DFT results

InBN2 [P-4m2, no. 115]
functional: DFT (LDA)
minimum optical phonon frequency ω_min at the Γ point (imaginary modes negative): 253.4 cm^-1